We ran DFT (r2SCAN) on H_i in low-density a-InGaZnO4 (ρ = 4.75 g/cm³) (average over sites) (remark: a learned potential made the glass; probably too shallow; only 16 of 32 sites gave a value; leaves out levels buried in the valence band, so may be too shallow) and found that its filled Kohn-Sham level of H relative to the conduction band minimum (charge -1) is -1.18 eV.
We ran ωB97X-D3(BJ) on gaseous SiEt3⁻ (singlet, anion of: triethylsilicon) and found that its Hirshfeld charge on the Si atom is -0.12 e and its Hirshfeld charge on each ethyl ligand is -0.29 e.